Crystal & Space group & Case & Functional & Remark & Result & experiment \\
\hline
In$_{2}$SiGeO$_{7}$ & Cm & +0.8% uniaxial strain along [001] & DFT-PBEsol & doubtful & hole mass (harmonic mean over directions) 2.411 m_e & - \\
6H-SiC & P63mc & - & AM05 & - & hole mass (harmonic mean over directions) 0.609 m_e & hole mass 1 m_e (6H) \\
beta-Si3N4 & P63/m & - & DFT-PBEsol & - & hole mass (harmonic mean over directions) 1.013 m_e & - \\
cubic SrZrO3 & Pm-3m & at 5 GPa & LAK & doubtful & hole mass (harmonic mean over directions) 1.280 m_e & - \\
ordered Sn$_{0.75}$Si$_{0.25}$C & P$\bar{4}$3m & +0.8% biaxial strain in the (001) plane & PBE+D3 & - & hole mass (harmonic mean over directions) 0.513 m_e; energy relative to the unstrained cell 1.486 meV/atom; mean in-plane stress, positive in tension 1.994 GPa & - \\
ordered LiTa$_{0.5}$Nb$_{0.5}$O$_{3}$ & R3 & +2% biaxial strain in the (0001) plane & DFT-PBE & doubtful & hole mass (harmonic mean over directions) 2.027 m_e & - \\
MgGeO$_{3}$ & P4mm & at 1 GPa & revPBE+D3(BJ) & doubtful & hole mass (harmonic mean over directions) 1.181 m_e & - \\
LiBiZr$_{2}$O$_{6}$ & P4/mmm & - & revPBE & doubtful & hole mass (harmonic mean over directions) 1.715 m_e & - \\
Mg$_{5}$ZnO$_{6}$ & Cmmm & at 5 GPa & optB88-vdW & - & hole mass (harmonic mean over directions) 0.838 m_e & - \\
HfO2 & Pca21 & +2.4% biaxial strain in the (001) plane, other dimensions held & DFT-PBEsol & - & hole mass (harmonic mean over directions) 1.880 m_e; mean in-plane stress, positive in tension 11.33 GPa & - \\
ordered W$_{0.5}$Mo$_{0.5}$SSe & P$\bar{6}$m2 & - & GFN1-xTB (tight binding) & - & hole mass (harmonic mean over directions) 1.049 m_e; shear modulus (Hill average) 29.79 GPa; Young's modulus (Hill average) 75.46 GPa; elastic constant C11 166.6 GPa; elastic constant C12 31.88 GPa & - \\
GaSc2AlN4 & P2/m & - & DFT-PBE & - & hole mass (harmonic mean over directions) 0.561 m_e; shear modulus (Hill average) 119.5 GPa; Young's modulus (Hill average) 301.4 GPa; Poisson's ratio (Hill average) 0.261; longitudinal speed of sound in a polycrystal 8.708 km/s & - \\
ordered In$_{0.25}$Ga$_{0.5}$Al$_{0.25}$As & Cm & +0.75% uniaxial strain along [001] & DFT (LDA) & - & hole mass (harmonic mean over directions) 0.080 m_e; energy relative to the unstrained cell 0.403 meV/atom; uniaxial stress, positive in tension 0.769 GPa & - \\
Pb3HfTi2O9 & Cmmm & at 4 GPa & optB88-vdW & doubtful & hole mass (harmonic mean over directions) 0.463 m_e & - \\
Al$_{2}$InGa$_{3}$As$_{6}$ & P31m & +1.6% biaxial strain in the (0001) plane, other dimensions held & PBE+D3(BJ) & - & hole mass (harmonic mean over directions) 0.090 m_e & - \\
M'-YTaO$_{4}$ & - & +1.6% uniaxial strain along [100] & DFT-PBE & - & hole mass (harmonic mean over directions) 2.086 m_e; energy relative to the unstrained cell 2.147 meV/atom; uniaxial stress, positive in tension 3.584 GPa & - \\
ordered WS$_{1.5}$Se$_{0.5}$ & P3m1 & +2% uniaxial strain along [11-20] & DFT-PBE & - & hole mass (harmonic mean over directions) 0.637 m_e & - \\
NaLiAg2In4S8 & C2 & - & DFT-PBEsol & - & hole mass (harmonic mean over directions) 0.512 m_e & - \\
Al$_{4}$Ga$_{3}$As$_{7}$ & R3m & +1.5% shear strain between [1-100] and [0001] & DFT-r2SCAN & - & hole mass (harmonic mean over directions) 0.199 m_e & - \\
ordered Hf$_{0.25}$Zr$_{0.75}$O$_{2}$ & P$\bar{4}$m2 & +2.4% uniaxial strain along [110], other dimensions held & DFT-PBE & doubtful & hole mass (harmonic mean over directions) 1.519 m_e & - \\
ordered In$_{0.5}$Ga$_{0.5}$S & - & 2D sheet & DFT-PBEsol & - & hole mass (harmonic mean over directions) 3.350 m_e & - \\
ordered In$_{0.75}$Ga$_{0.25}$N & P3m1 & - & LAK & - & hole mass (harmonic mean over directions) 0.182 m_e & - \\
ordered Rb$_{0.5}$Na$_{0.5}$LiO & Pmn2$_{1}$ & +2.4% uniaxial strain along [001], other dimensions held & DFT-r2SCAN & - & hole mass (harmonic mean over directions) 2.210 m_e & - \\
Hf$_{3}$Ge$_{3}$N$_{8}$ & R3 & - & DFT-PBE & doubtful & hole mass (harmonic mean over directions) 1.364 m_e & - \\